First-principles data

* Li3N (P6/mmm): r2SCAN+D4 (remark: without LO-TO splitting) maximum zone-center phonon frequency (no LO-TO splitting) 691 cm-1